Simulation summary

the Σ19 (116)[1-10] symmetric tilt grain boundary in fcc Ir by RPBE (remark: the same calculation in r2SCAN missed its lab check; may depend on the cell's size) => grain boundary energy 1.541 J/m²
clean copper (111) surface, trimethylamine adsorbed, supercell area of 0.88 nm² by transition-state theory on optB88-vdW//r²SCAN+rVV10 (remark: not checked against measurements) => Arrhenius activation energy of molecular desorption (250 °C) 0.78 eV, log10 of the rate constant of molecular desorption in s⁻¹ (150 °C) 7.2, log10 of the rate constant of molecular desorption in s⁻¹ (250 °C) 9.0, log10 of the rate constant of molecular desorption in s⁻¹ (350 °C) 10.2, log10 of the rate constant of molecular desorption in s⁻¹ (450 °C) 11.1
[Cr(H2O)6]³⁺ + C2H2N3⁻ ⇌ [Cr(C2H3N3)(OH)(H2O)4]²⁺ + H2O in water, ligand, in any protonation state: 1,2,4-triazole by LC-ωPBE-D3(BJ)/SMD//B3LYP-D4 with no outer waters (remark: the same calculation in ωB97M-V/SMD missed its lab check; the method's mean absolute error on like measurements is 8.8 log units) => log10 of the binding constant at 25 °C 23.5
amorphous Al2O3 with 7.2 OH/nm², reaction O-H* + SiMe2(nOct)(NMe2) → O-SiMe2(nOct)* + HNMe2 (SiMe2(nOct)(NMe2) = (dimethylamino)dimethyl(octyl)silane), surface cell area 2.22 nm², p = 10 Pa by transition-state theory on optB88-vdW//r²SCAN+rVV10 (remark: r2SCAN+rVV10 missed its lab check on sticking probabilities; a lower path may exist; one patch of a glass that a learned potential made; the slab has a lower form) => log10 of the reverse rate constant in s⁻¹ (250 °C) -1.0, log10 of the reaction probability per collision (250 °C) -3.6
HfO2 (Pca2_1, #29), substitutional Si on the Hf site (SiHf), charge -1, spin 1/2, about C1 symmetry, nucleus: O with 3 Hf at 2.07 to 2.19 Å, 2.55 Å from the atom with the most spin by HSE06 (remark: the electron may be partly the host's own) => isotropic ¹⁷O hyperfine coupling a -25.7 MHz, axial ¹⁷O hyperfine coupling b (A∥ = a + 2b) -3.67 MHz, quadrupole coupling eQVzz/h of ¹⁷O 1.49 MHz, field-gradient asymmetry η 0.87, net spin on the atom (in its Voronoi cell) 0.035 electrons, net s spin on the atom (in its PAW sphere) 0.003 electrons
monoclinic HfO2, space group P21/c, with La on 6.25% and Nb on 6.25% of cation sites, lattice-matched to the polar phase's (001) plane under 0% biaxial strain, own minimum-energy orientation, cation disorder from a single Hf28La2Nb2O64 SQS by LDA (remark: not checked against measurements) => shortest edge of the pseudocubic cell 5.017 Å, middle edge of the pseudocubic cell 5.203 Å, longest edge of the pseudocubic cell 5.226 Å
one adsorbed Mo atom on the bare (110) surface of RuAl, unreacted with the surface by r²SCAN+rVV10 (remark: this method missed its lab check; the program warned about an electronic state; the slab's magnetism may be an artefact) => binding energy against the free atom (positive if bound) 4.52 eV
the reaction C2H6* → C2H5* + H* on Ni(111) by harmonic transition-state theory on rev-vdW-DF2 (remark: this method missed its lab check on barriers) => log10 of the forward rate constant in s⁻¹ (200 °C) 5.2, log10 of the forward rate constant in s⁻¹ (300 °C) 6.3, log10 of the forward rate constant in s⁻¹ (400 °C) 7.1, log10 of the backward rate constant in s⁻¹ (300 °C, per site at unit coverages) 7.6, log10 of the reaction probability per collision from the gas (300 °C) -5.7
an isolated pair of neutral H and Ru atoms, lowest electronic state found, head-on collision, by centre-of-mass energy by scalar-relativistic CCSD(T) (remark: not checked against measurements) => distance of closest approach (at 1 eV) 1.105 Å, distance of closest approach (at 3 eV) 1.034 Å, distance of closest approach (at 10 eV) 0.890 Å, distance of closest approach (at 30 eV) 0.713 Å, distance of closest approach (at 100 eV) 0.512 Å, distance of closest approach (at 300 eV) 0.3423 Å
clean cobalt (0001) surface, reaction Zr(NMe2)4 → C8H23N4Zr* + H* (by C-H scission; Zr(NMe2)4 = tetrakis(dimethylamido)zirconium), supercell area of 0.84 nm² by r²SCAN+rVV10 (remark: crowded by its periodic images) => C-H distance at the transition state (a bond that the reaction breaks) 1.48 Å, lower bound on the transition state's imaginary frequency 788 cm-1, zero-point correction to the transition-state energy (relative to the separated reactants) -0.08 eV
bare Mo(110), surface Mo atom (bonded to 10 Mo, and to F and B of the adsorbate; 0.1 Å above the adsorbate-free surface's top heavy atom; one of 3 alike) beside intact adsorbed BF3, coverage 0.89 per nm² by PBEsol ΔSCF on r²SCAN+rVV10 geometries (remark: its lab check passed, but had no case like this) => core-level Mo 3d5/2 binding energy (from the Fermi level, calibrated to one measured line) 227.86 eV, core-level Mo 3d5/2 binding-energy shift (relative to the substrate's own line) -0.04 eV
amorphous In-Ga-Zn oxide (In:Ga:Zn = 1:3:2), Ga atom (bonded to 4 O; 3.01 Å from the defect) at interstitial H (charge -1; as a hydroxyl; nearest metals Zn at 2.2 Å, Ga at 2.5 Å, Ga at 2.7 Å, In at 2.8 Å and Ga at 3.0 Å) by HSE06 on r²SCAN geometries (remark: such values missed their lab check; a learned potential made the glass; it may ionize in a larger cell; metals trap two of the electrons, and in HSE06 such forms are almost never as stable as charge +1; includes a lasting rearrangement of the glass) => quadrupole coupling C_Q of ⁷¹Ga -18.6 MHz